First-principles data

[r2SCAN] CsCaVO4 [P21/m]: cesium electric field gradient (Vzz) = -9.08 ×10²¹ V/m², (Vxx − Vyy)/Vzz at the Cs site = 0.52, abs(CQ) for Cs = 0.753 MHz, Cs NQR frequency ν_NQR (highest line) = 0.157 MHz, calcium electric field gradient (Vzz) = 1.52 ×10²¹ V/m², (Vxx − Vyy)/Vzz at the Ca site = 0.65
[r2SCAN] Ba2NiSi3 [P-62m]: unscreened intraband plasma energy = 2.71 eV, lowest unscreened intraband plasma energy over electric-field directions = 1.36 eV, lowest plasmon energy = 11.99 eV, solar absorptance at zero transmittance = 58 %, visible transmittance T_vis at a film thickness of 10 nm = 43 %, hyperbolic window width = 0.00 eV
[r²SCAN+rVV10 shifted to the HSE06 gap] Na3Cr2SbTe6 [C2/m]: computed energy difference ΔE (absorption onset minus band gap) = 0.09 eV, photon energy hν at the 10 per micron onset of direct absorption = 1.78 eV, 589 nm absorption coefficient due to k-conserving transitions = 22 per μm, ideal solar conversion efficiency of a 0.5 micron thick PV cell without phonon-assisted absorption = 17.7 %
[r²SCAN + spin-orbit coupling] Ba3CaRu2O9 [P-3m1]: MAE/V = 0.25 MJ/m³, magnetic anisotropy energy (MAE) = 0.17 meV per magnetic atom
[r2SCAN] CaPd2PtB [P4mm]: calcium electric field gradient (Vzz) = 1.06 ×10²¹ V/m², (Vxx − Vyy)/Vzz at the Ca site = 0.00, abs(CQ) for Ca = 1.04 MHz, Ca NQR frequency ν_NQR (highest line) = 0.223 MHz, palladium electric field gradient (Vzz) = -5.32 ×10²¹ V/m², (Vxx − Vyy)/Vzz at the Pd site = 0.83
[r2SCAN] WCrCo2 [P4/mmm]: interband imaginary permittivity ε″ at 3 eV = 26, interband imaginary permittivity ε″ at 5 eV = 11
[r2SCAN] MgGa6Sn [P4/mmm]: bulk resistivity times mean free path along the axis where the product is largest = 8.23 ×10⁻¹⁶ Ω m²
[r²SCAN+rVV10] Ag2WSe4 [I-42m]: ΔHf = -0.23 eV atom⁻¹